O* + HBr* → Br* + OH* on Mo(321) was studied in harmonic transition-state theory on optB88-vdW//rev-vdW-DF2 (remark: the same calculation in rev-vdW-DF2 missed its lab check on barriers), where its log10 of the forward rate constant in s⁻¹ (200 °C, per site at unit coverages) equals 11.9, its log10 of the forward rate constant in s⁻¹ (300 °C, per site at unit coverages) equals 12.0, its log10 of the forward rate constant in s⁻¹ (400 °C, per site at unit coverages) equals 12.1 and its log10 of the backward rate constant in s⁻¹ (300 °C, per site at unit coverages) equals -4.2.